* Li₂AuSi (F4̄3m, cubic): r2SCAN density 7.197 g/cm³, mean distance to the nearest neighbour 2.616 Å, lattice constant a 6.042 Å, mean distance from the Si site to its 8 nearest neighbours 2.616 Å
* RhPt5 (C2/m), +3.6% uniaxial strain along [100]: optB88-vdW calculated band gap 0.00 eV
* ordered MgScMo₀.₅W₀.₅O₄ (C2/m, monoclinic), +1.5% uniaxial strain along [010], other dimensions held: vdW-DF2 (remark: not the ground state; doubtful: the run may have ended in a false, metastable or unconverged electronic or spin state) largest spin moment on one atom 0.000 μB
* SrPbF₆ (Fm3̄m, cubic): r2SCAN static permittivity 4.8
* Hf3SnO8 (P-43m): HSE06 (remark: without LO-TO splitting) top optical phonon 745 cm-1
* LuZr3Al8 (P3m1): PET-OMat-S (machine-learned potential) elastic constant C44 77.68 GPa, Poisson's ratio (Hill average) 0.195, longitudinal speed of sound in a polycrystal 6.459 km/s, transverse speed of sound in a polycrystal 3.976 km/s, elastic Debye temperature 497.2 K
* TaCo₂P₂ (P3̄m1, trigonal): HSE06 (remark: without LO-TO splitting) top optical phonon 440 cm-1
* ordered In₀.₅Al₀.₅P₀.₅As₀.₅ (R3m, rhombohedral), +1% biaxial strain in the (0001) plane: PBEsol+D3(BJ) energy relative to the unstrained cell 2.228 meV/atom, mean in-plane stress, positive in tension 1.509 GPa
* V₃CoIr₂ (C2/m, monoclinic): HSE06 calculated band gap 0.00 eV
* Mg₂PdNi (P4/mmm, tetragonal): HSE06 lowest optical phonon at the zone centre (negative if imaginary) 120.1 cm⁻¹
* Sc₂Ru₄BCSi₂ (Amm2, orthorhombic), on the lattice of Sc2Co4BCSi2: r2SCAN lowest optical phonon at the zone centre (negative if imaginary) 100.7 cm⁻¹
* HfTi₂B₆ (P6/mmm, hexagonal): MS2 volume 9.0 Å³/atom
* ordered Cd₀.₅Hg₀.₂₅Zn₀.₂₅S (Amm2, orthorhombic): r2SCAN mean electron mass 0.13 m_e
* stannite Cu₂ZnGeS₄ (I4̄2m, tetragonal), -0.5% biaxial strain in the (001) plane: PBEsol volume 18.1 Å³/atom
* B₃GaN₄ (P3m1, trigonal): SevenNet-0 (machine-learned potential) shear modulus (Hill average) 151.2 GPa, Young's modulus (Hill average) 390.5 GPa, elastic constant C11 532.8 GPa, elastic constant C12 166.6 GPa, elastic constant C13 213.9 GPa, elastic constant C33 557.3 GPa
* CaPtAs₂O₈ (C2/m, monoclinic): SevenNet-l3i5+D3(BJ) (machine-learned potential) lowest optical phonon at the zone centre (negative if imaginary) 37.21 cm⁻¹
* ordered Pt₂Ge₀.₅Si₀.₅ (P4/mmm, tetragonal): PET-OMat-S (machine-learned potential) bulk modulus 182 GPa
* Mg₂Sc₂Cu₃ (R3̄m, rhombohedral): PBEsol phonon-limited resistivity at 300 K 29.6 μΩ cm
* ordered GeS₀.₂₅Se₀.₂₅Te₀.₅ (R3m, rhombohedral): PBEsol (remark: doubtful: it relaxed to a cell whose proportions differ from the given one's by over 8%) energy of formation -0.16 eV/atom
* CMo2 (P-3m1), +1.5% biaxial strain in the (10-10) plane: PET-OMAD-S (machine-learned potential) energy relative to the unstrained cell 7.640 meV/atom, mean in-plane stress, positive in tension 6.610 GPa
* MgCN₂ (R3̄m, rhombohedral), at 12 GPa: PBEsol hole mass (harmonic mean over directions) 1.072 m_e
* BaBi2B2O7 (R32): PBEsol highest zone-centre vibration of the computed cell 901.5 cm⁻¹
* BaFCl (P4/nmm, tetragonal): PET-OMat-S (machine-learned potential) (remark: without LO-TO splitting) top optical phonon 270 cm-1
* Y₂Sc₂AlN₅ (Immm, orthorhombic): PET-OMat-S (machine-learned potential) bulk modulus 171 GPa